{"compound": "dichromium phosphide", "space_group": "P6̄2m", "system": "(101) surface plane", "method": "RPBE", "remark": "relaxed again into space group Imm2", "nitrogen adsorption energy calculated with the RPBE functional [eV]": -1.58}
{"compound": "AlCuEr₂", "space_group": "P4/mmm", "system": "(110) surface plane", "method": "RPBE", "nitrogen adsorption energy calculated with the RPBE functional [eV]": -1.59}